Computed values

crystal  space group  system  theory  remark  result
dissociation of adsorbed SiC into C* and Si* on Ir(111)  -  -  optB88-vdW//rev-vdW-DF2  not checked against measurements  reaction energy (each species adsorbed separately) -0.56 eV
transfer of a 1,3-cyclohexadiene ligand from adsorbed Ru(C₆H₆)(chd) to the Ru(0001) surface to leave adsorbed Ru(C₆H₆)  -  chd: 1,3-cyclohexadiene  rev-vdW-DF2  this method puts whole depositions too far uphill  reaction energy (each species adsorbed separately) -2.25 eV
amorphous InGaZnO4 (cooled at 270 K/ps)  -  H atom (neighbours Zn at 1.64 Å (which has 3 O), Zn at 1.79 Å (4 O); nearest O at 2.58 and 2.74 Å) at interstitial H (charge -1; as H on metal; nearest metals Zn at 1.6 Å, Zn at 1.8 Å, In at 2.7 Å, Zn at 3.2 Å and Zn at 3.6 Å)  r2SCAN  such values missed their lab check, which had only other elements; a learned potential made the glass; the structure isn't a minimum in HSE06; usually not the lowest form at this charge  quadrupole coupling C_Q of ²H 0.062 MHz; field-gradient asymmetry η 0.42
monoclinic hafnia  No. 14  interstitial tantalum atom, net spin moment: 1 μB for charge 0, 0 μB for charge -1  r2SCAN  such values missed their lab check  relaxation energy (charge 0, from the geometry of charge -1) 0.58 eV; Huang Rhys factor (charge 0, from the geometry of charge -1) 15; effective phonon energy (charge 0, along the 0/-1 configuration coordinate) 25 meV; relaxation energy (charge -1, from the geometry of charge 0) 0.55 eV; Huang Rhys factor (charge -1, from the geometry of charge 0) 14; effective phonon energy (charge -1, along the 0/-1 configuration coordinate) 24 meV
diffusion of the Al interstitial or interstitialcy along the Σ5 (310)[001] symmetric tilt grain boundary in diamond-cubic Si  -  in the +1 charge state  PBEsol  not checked against measurements; no finite-size charge correction; not relaxed in its magnetic state  migration barrier (along [1-30]) 0.86 eV; migration barrier in the easiest direction minus the bulk's -0.70 eV
gaseous W(tBu)Cl5  -  name: (tert-butyl)pentachlorotungsten  binary-encounter-Bethe (BEB) theory on Hartree-Fock orbitals with an ωB97M-V threshold  not checked against measurements; Hartree-Fock's electronic state may differ from DFT's  total electron-impact ionization cross section at 70 eV 29.1 Å²; total electron-impact ionization cross section at 100 eV 28.2 Å²; total electron-impact ionization cross section at 200 eV 22.3 Å²; total electron-impact ionization cross section at 500 eV 13.0 Å²; total electron-impact ionization cross section at 1000 eV 7.82 Å²
amorphous Si₃N₄ surface terminated with 4.3 NH₂ and 4.3 NH per nm²  -  etch step (*N)3SiF + HCl(g) → (*N)2SiClF + *NH (HCl breaking the Si-N back bond), Si site with initial bond lengths Si-F 1.61 Å and Si-N 1.74, 1.74, 1.75 Å, breaking the 1.74 Å bond, 1.16 nm² cell  r2SCAN+rVV10  one patch of a glass that a learned potential made; one site of one small amorphous model; the surface is metastable, as it has a lower form  highest occupied level of the slab (before the step, relative to vacuum) -4.72 eV; lowest unoccupied level of the slab (before the step, relative to vacuum) -0.86 eV
low quartz (silica)  -  complex of phosphorus substituting for silicon and germanium substituting for silicon, q = +1  r2SCAN  such values missed their lab check  initial-state Si 2p binding-energy shift from the perfect crystal (one atom 4.4 Å from the defect's centre) 0.67 eV; initial-state O 1s binding-energy shift from the perfect crystal (one atom 4.7 Å from the defect's centre) 0.68 eV
vapor-phase ligand metathesis of MoF₅ with Al(CH₃)₃ giving Mo(CH₃)F₄ and Al(CH₃)₂F  -  -  ωB97X-D3(BJ)  -  Mo-C distance (new bond in the first product) 2.05 Å; Mo-C Mayer bond order (new bond in the first product) 1.17; Hirshfeld charge on the Mo in the first product 0.96 e; Al-F distance (new bond in the second product) 1.67 Å; Al-F Mayer bond order (new bond in the second product) 1.06; Hirshfeld charge on the Al in the second product 0.65 e
H₂O on an a-Al₂O₃ surface with an OH density of 7.2 nm⁻²  -  adsorbed without dissociation, 0.90/nm²  RPBE-D3//r2SCAN+rVV10  not checked against measurements; one small patch, and a learned potential made the glass; the surface is metastable, as it has a lower form  adsorption energy (negative if bound) -0.72 eV
clean Mo(110) surface  -  reaction MoOCl4 → MoOCl4* (between the inhibitors) at a full inhibitor layer of butanethiol (bound by BuSH → C4H9S* + ½ H2; 5.9 per nm²), 1.54 nm² slab cell, gas phase at 10 Pa  transition-state theory on rev-vdW-DF2//r2SCAN+rVV10  not checked against measurements; each molecule is taken to wait as the bound ion; from a constrained structure, not a true saddle; the adsorbed precursor is ionized, so this holds only at about one per cell; the inhibitors move aside, over an unknown barrier; the top may be a constrained point on the way into the layer; with estimated vibrations  log10 of the rate constant of the reaction from the adsorbed state in s⁻¹ (400 °C) -5.9
amorphous In-Zn oxide (In:Zn = 1:1)  -  In atom (neighbours O at 2.13, 2.16, 2.27 and 2.28 Å; H at 1.79 Å; nearest metal Zn at 3.11 Å; 1.79 Å from the defect) at an O vacancy holding one H (charge +1; as H on metal; the missing O was bonded to 2 In and 1 Zn; nearest metals In at 2.0 Å, Zn at 2.1 Å, In at 2.2 Å, In at 3.1 Å and Zn at 3.7 Å)  r2SCAN  not checked against measurements; a learned potential made the glass; without the cell's charged background, about 0.2 eV higher per unit of positive charge; with the core hole its sign may differ  initial-state In 1s binding-energy shift (relative to its element's mean in the defect-free film) 0.79 eV; initial-state In 1s binding-energy shift (relative to the same atom without the defect) 0.47 eV
structurally amorphous Mo₃Al  -  structure obtained by quenching the liquid  PBEsol  a learned potential made the glass  density of states at the Fermi level 0.71 states/(eV atom); energy above the Pm-3n crystal 0.405 eV/atom
breakdown of Ti(NH₃)Br already adsorbed on N/Ti-terminated TiN(100) into TiBr* and NH₃*  -  -  harmonic transition-state theory on optB88-vdW//rev-vdW-DF2  the same calculation in rev-vdW-DF2 missed its lab check on barriers; a lower minimum than the products' lies just after the saddle  log10 of the backward rate constant in s⁻¹ (300 °C, per site at unit coverages) 10.7
polar orthorhombic (Pca21) ZrO2 with La on 6.25% of the cation sites and compensating vacancies on 1.56% of the O sites, with the dopants filling adjacent cation planes in turn, normal to the polar phase's b axis  -  stress-free, Zr30La2O63 cell  HSE06  not checked against measurements  Hill bulk modulus 189 GPa; Hill shear modulus 96 GPa
an extra Ru atom in amorphous ZrO2  -  mean over cells' lowest sites  PBEsol on r2SCAN geometries  not checked against measurements; a learned potential made the glass; this method may prefer other sites  transition level above valence band (0/-1) 3.41 eV
hexagonal gallium nitride  -  complex of an interstitial fluorine atom and a gallium vacancy, q = +1, S = 3/2, approximately C_3v symmetry  r2SCAN on HSE06 geometries  a state with opposed spins is lower; the ground state is unsure  net spin on all the F atoms 0.07 electrons; net spin on all the Ga atoms -0.03 electrons; net spin on all the N atoms 2.96 electrons
amorphous multicomponent oxide with In, Ga and Zn cations in a mole ratio of 1:2:1  -  O atom (bonded to 2 Ga and 1 Zn; 3.83 Å from the defect) at interstitial H (charge +1; as a hydroxyl; nearest metals Ga at 2.3 Å, Zn at 2.4 Å, Ga at 2.5 Å, Zn at 2.7 Å and Ga at 2.9 Å)  LAK on r2SCAN geometries  such values missed their lab check; a learned potential made the glass; the sign means little, as η is near 1  quadrupole coupling C_Q of ¹⁷O 2.28 MHz
P at a subsurface interstitial site of Si-terminated C54-TiSi₂(111)  -  axes a < b < c, 1.5 P atoms/nm², most stable site up to 2.15 Å deep  rev-vdW-DF2  this method missed its lab check on pure metals; the clean surface is partly reconstructed; a host atom moved far off its site; metastable, as a structure with a displaced host atom lies over 1 eV lower  absorption energy (P taken from gaseous PH3 minus 3/2 H2, negative if exothermic) 1.21 eV; energy relative to P on the surface 2.11 eV
reaction Ni(iPr-amd)* + H* → Ni* + HiPr-amd* on Ni/Si-terminated NiSi(111)  -  HiPr-amd: N,N'-diisopropylacetamidine, iPr-amd: N,N'-diisopropylacetamidinate  harmonic transition-state theory on r2SCAN+rVV10//rev-vdW-DF2  the same calculation in rev-vdW-DF2 missed its lab check on barriers; no saddle was found on the path  log10 of the forward rate constant in s⁻¹ (200 °C, per site at unit coverages) -8.7; log10 of the forward rate constant in s⁻¹ (300 °C, per site at unit coverages) -4.6; log10 of the forward rate constant in s⁻¹ (400 °C, per site at unit coverages) -1.8; log10 of the backward rate constant in s⁻¹ (300 °C, per site at unit coverages) 0.0
gaseous NbBr5 in the saturated vapor over solid Nb2Br10  -  P1̄ phase, molecular solid, 1 formula unit in each primitive cell  r2SCAN+rVV10//rev-vdW-DF2  the same calculation in rev-vdW-DF2 missed its lab check on differences between like compounds; melting and decomposition are ignored  mole fraction (at the temperature where the vapor pressure is 1 Torr) 1
vacant O site with 2 additional Cl near the a-SiO₂/a-InGaZnO₄ interface (model #2)  -  1.2 Å into the a-InGaZnO₄ from interface 1  r2SCAN  one site in one model; the defect moves or rebonds away from this site; a nearby site is lower; a lower structure may be missing; includes a wider rearrangement of the stack; not checked against measurements  passivation reaction energy (negative if exothermic) exchanging atoms with Cl2 molecules (Fermi level at mid-gap of amorphous InGaZnO4) -1.85 eV; passivation reaction energy (negative if exothermic) from 2 HCl, releasing H2 (Fermi level at mid-gap of amorphous InGaZnO4) 0.08 eV
amorphous multicomponent oxide with In, Ga and Zn cations in a mole ratio of 1:1:4  -  Zn atom (bonded to 5 O; to 4 O without the defect; 2.57 Å from the defect) at interstitial H (charge +1; as a hydroxyl; nearest metals Zn at 2.3 Å, Zn at 2.4 Å, Zn at 2.5 Å, Zn at 2.6 Å and In at 2.7 Å)  LAK on r2SCAN geometries  such values missed their lab check; a learned potential made the glass  quadrupole coupling C_Q of ⁶⁷Zn 20.3 MHz
am-Ga₂O₃  -  Ga atom (neighbours O at 1.87, 1.90, 1.97, 2.02 and 2.07 Å; nearest metal Ga at 2.96 Å; 4.14 Å from the defect) at an O vacancy (charge +1; the missing O was bonded to 3 Ga; nearest metals Ga at 1.7 Å, Ga at 2.0 Å, Ga at 2.3 Å, Ga at 3.1 Å and Ga at 3.2 Å)  LAK on r2SCAN geometries  a learned potential made the glass; this form is never the stable one in HSE06  net s spin on the atom (in its PAW sphere) 0.003 electrons; net p spin on the atom (in its PAW sphere) 0.003 electrons; net d spin on the atom (in its PAW sphere) 0.001 electrons
t-zirconium dioxide  -  interstitial zinc atom  r2SCAN  -  Bader charge of the Zn atom (defect charge +2) 1.25 e; Bader charge of the Zn atom (defect charge 0) 0.48 e
GaF₃(011̄2), fivefold site  -  ligand transfer F* + Si(CH3)4 → CH3* + SiF(CH3)3, which hands CH3 to a top Ga atom (originally bonded to 5 F), simulation cell with a 2.01 nm² cross-section parallel to the surface  HSE06-D3(BJ)//r2SCAN+rVV10  r2SCAN+rVV10 missed its lab check on barriers  activation barrier (from the adsorbed state) 0.80 eV; transition-state energy (relative to the separated reactants) -0.18 eV; reverse barrier (from the adsorbed products) 1.26 eV; overall barrier (largest rise from any state to a later one, desorption included) 1.39 eV
a C dangling bond (backed by three Si) near the interface of SiO2 on the polar faces of 4H-SiC  -  0.8 Å into the 4H-SiC from interface 2, the C face, (000-1), of 4H-SiC against SiO2, total charge -1, reaction: C-H + H in a bond of the channel → bare C + H2  r2SCAN + transition-state theory with a kT/h prefactor  one path at one site in one model; the same calculation in HSE06 missed its lab check  log10 of the zero-point-corrected forward rate per second (at 125 °C) 2.6; log10 of the zero-point-corrected forward rate per second (at 400 °C) 7.0; log10 of the zero-point-corrected reverse rate per second (at 125 °C) 3.3; log10 of the zero-point-corrected reverse rate per second (at 400 °C) 7.5
reaction AlH3(N(CH3)3)* → AlH2(N(CH3)3)* + H* on Al-terminated RuAl(100) precovered with 2.5 acac per nm²  -  1.61 nm² cell, acac: acetylacetonate  rev-vdW-DF2  this method missed its lab check on clean surfaces' barriers  activation barrier from the adsorbed reactant 1.03 eV; energy of the transition state relative to the gas-phase reactant -0.72 eV
HF-promoted aqueous hydrolysis of the Si–H bond in a SiH(SiH₃)₂-H cluster representing silicon  -  explicit solvation by 3 further H2O, 1 mol dm⁻³ etchant, by an associative mechanism  LC-ωPBE-D3(BJ)/SMD//B3LYP-D4  this method missed its lab check; in ωB97M-V/SMD it lies below a neighboring minimum, so is no barrier from that side  Gibbs energy of the second transition state relative to the separated reactants (Si-H breaks and H transfer, 25 °C) 120.7 kJ/mol
gas-phase reaction HfCl3(OiPr) → HfHCl3 + Me2CO  -  -  r2SCAN-D4//PBE0-D3(BJ)  not checked against measurements  reaction enthalpy at 298 K 257.5 kJ/mol
rock salt GaN with Mg on 25% of the cation sites and Ta on 12.5% of the cation sites  -  stress-free, one quasi-random Ga30Mg12Ta6N48 cell  PBEsol  the same calculation in r2SCAN+rVV10 missed its lab check  energy relative to the wurtzite phase 346.2 meV per formula unit